When Ir(111) slab, initially bare, with O surface coverage of 11.8 atoms per square nanometre (0.76 nm² supercell) is calculated with r2SCAN+rVV10 (remark: a rebuilt layer, which a real surface needn't reach; from a provisional projection), the mean O-Ir ICOHP (added O bonded to 3 Ir) is -3.36 eV and the mean O-Ir bond order ICOBI (added O bonded to 3 Ir) is 0.43.